Zr substituting for Ti in TiNbO4 in Pmma (1 in 4) was studied in PET-OMat-S (machine-learned potential), where its ΔE_sub equals -0.6 eV.
Within PET-OMAD-S+D3(BJ) (machine-learned potential), I on the Se site (I_Se) (site 1 of 2) in Sn₃S₂Se₄ in P3̄m1 (1/16 substitution) (remark: doubtful: it relaxed to a cell whose proportions differ from the given one's by over 8%) is found to have a ΔE_sub of -0.6 eV.
Within DFT-PBE, Ge on the Ga site (Ge_Ga) in ordered In₀.₅Ga₀.₅Te in R3̄m (1/7 substitution) is found to have a ΔE_sub of 0.4 eV.
As substituting for S in In3GaSe3S in P3m1 (under -3% of biaxial strain in the (0001) plane (on the ordered crystal's own axes), 1 in 4) was studied in MACE-MPA-0 (machine-learned potential) (remark: doubtful: it includes the strain energy of another functional's geometry), where its ΔE_sub equals 1.7 eV.
Na on the Hf site (Na_Hf) in TiHfN in Cmmm (1/8 substitution) was studied in DFT-r2SCAN (remark: doubtful: it includes the strain energy of another functional's geometry), where its ΔE_sub equals 3.1 eV.
Within r2SCAN+D3(BJ), C on the N site (C_N) (site 3 of 4) in ordered Al₀.₅In₀.₅N in Cm (1/16 substitution) (remark: doubtful: it includes the strain energy of another functional's geometry) is found to have a ΔE_sub of 3.9 eV.
Sn on the Mg site (Sn_Mg) in ordered Sc₃Mg₀.₅Cd₀.₅C in Fm3̄m (1/4 substitution) was studied in DFT-PBEsol, where its ΔE_sub equals -3.1 eV.
N on the C site (N_C) (site 2 of 5) in 15R-SiC (1/20 substitution) was studied in DFT-PBE, where its ΔE_sub equals 0.0 eV.
Within r2SCAN+D3(BJ), P on the S site (P_S) (site 1 of 5) in Hf₃S₅Se in P3m1 (1/20 substitution) is found to have a ΔE_sub of 2.9 eV.
Sb substituting for As (site 2 of 3) in Ga4AlP2As3 in Cm (1 in 9) was studied in AM05 (remark: doubtful: it includes the strain energy of another functional's geometry), where its ΔE_sub equals 0.7 eV.
Bi on the W site (Bi_W) in ordered W₀.₅Mo₀.₅S₁.₅Se₀.₅ in P3m1 (1/4 substitution) was studied in r2SCAN+D3(BJ), where its ΔE_sub equals 6.0 eV.
Al on the Ni site (Al_Ni) in NiPt₂CoSi₄ in Pm (1/4 substitution) was studied in DFT-PBEsol, where its ΔE_sub equals 2.0 eV.
Within MACE-MPA-0 (machine-learned potential), Mn on the Ag site (Mn_Ag) in chalcopyrite GaAgSe₂ (1/8 substitution) is found to have a ΔE_sub of -0.2 eV.
Within SevenNet-0 (machine-learned potential), N on the O site (N_O) (next to 1 Sc and 2 Ta) in TaScO₄ in I4̄m2 (1/20 substitution) is found to have a ΔE_sub of 4.8 eV.
Within PW91, Mo on the Nb site (Mo_Nb) in Al₂Ru₄NbTi in R3̄m (1/4 substitution) (remark: doubtful: it includes the strain energy of another functional's geometry) is found to have a ΔE_sub of 0.7 eV.
Within SevenNet-l3i5 (machine-learned potential), O on the N site (O_N) (next to 2 Nb and 4 Ti) in Nb₂Ti₂CN₃ in I4/mmm (1/12 substitution) is found to have a ΔE_sub of -1.4 eV.